First-principles data

At the DFT-r2SCAN level, a (110)-oriented Mn2SnS4 surface in Cmmm (terminated by half a plane of MnSn over 2 S) shows a surface energy of 0.82 J/m2.
At the DD-RSH-CAM level, a N dopant on a Se site (NSe) in Cu2ZnGeSe2S2 in Pmn21 shows a (0/−) charge transition level above the VBM of 0.06 eV and a (0/−) charge transition level below the CBM of 1.94 eV.
At the DD-RSH-CAM level, an As dopant on a Se site (AsSe) in HfSe3 in P21/m (site 2e at 0.61 0.25 0.83) (remark: further charges may be stable) shows a (3+/+) charge transition level above the VBM of 0.02 eV, a (3+/+) charge transition level below the CBM of 1.00 eV, a (+/0) charge transition level above the VBM of 0.21 eV, a (+/0) charge transition level below the CBM of 0.80 eV, a (0/−) charge transition level above the VBM of 0.64 eV and a (0/−) charge transition level below the CBM of 0.38 eV.
At the DFT-r2SCAN level, a (10-10)-oriented Ca(OH)Cl surface in P63mc (terminated by half a plane of O2H2 over CaCl) shows a displacement of surface oxygen atoms away from the middle of the slab of -0.18 angstrom and a displacement of surface hydrogen atoms away from the middle of the slab of 0.22 angstrom.
According to DFT-HSE06, a Sc-on-Ge antisite (ScGe) in Sc2GeTe4 in C2/m has a (+/0) charge transition level above the VBM of 0.80 eV and a (+/0) charge transition level below the CBM of 0.00 eV.
According to DFT-HSE06, the O self-interstitial (O_i) in CaSnO3 in Pnma has a (2+/0) charge transition level above the VBM of 1.05 eV, a (2+/0) charge transition level below the CBM of 3.14 eV, a (0/2−) charge transition level above the VBM of 3.45 eV and a (0/2−) charge transition level below the CBM of 0.74 eV.
At the DFT-r2SCAN level, ScZr6Co2 in Immm shows a formation enthalpy of -0.03 eV per atom.
At the DFT-r2SCAN level, a (110)-oriented L12 HfIr3 surface (terminated by half a plane of Ir over HfIr) shows an electron work function of 4.48 eV.
At the r2SCAN with HSE06 band edges level, an In dopant on a Cd site (InCd) in rock-salt CdS in Fm-3m (in the growth that favours it most) (remark: Its formation energy is below zero at every Fermi level, so either the crystal takes up this defect in bulk, or a competing phase that would limit it isn't listed) shows a defect formation energy E^f for a mid-gap Fermi level of -0.82 eV.
According to DFT-HSE06, a (010)-oriented MgSe2O5 surface in Pbcn (terminated by Mg over 3 O, 2 Se, 2 O, 2 O, 2 Se, 3 O, Mg and Mg, from the bulk band edges) has an ionization energy of 7.44 eV.
According to DFT-HSE06, Be on B's site in calcite-type ScBO3 in R-3c (remark: further charges may be stable) has a (+/0) charge transition level above the VBM of 0.29 eV, a (+/0) charge transition level below the CBM of 6.00 eV, a (0/−) charge transition level above the VBM of 1.00 eV and a (0/−) charge transition level below the CBM of 5.30 eV.
At the r2SCAN with HSE06 band edges level, an Y dopant on a Ba site (YBa) in Ba4La3F17 in P1 (site 1a at 0.43 0.84 0.7) shows a luminescence band width at 300 K for capture of a hole by the defect with charge 0 of 0.72 eV.